Calculated properties

Formula & Space group & Functional & Result \\
\hline
AuGaS2 & Ibam & HSEsol & theoretical bandgap 1.54 eV \\
tetragonal LiFe$_{2}$GaRh$_{2}$O$_{8}$ & P4$_{3}$2$_{1}$2 & r²SCAN+U & shear modulus 68 GPa; Young's modulus (Y) 182 GPa \\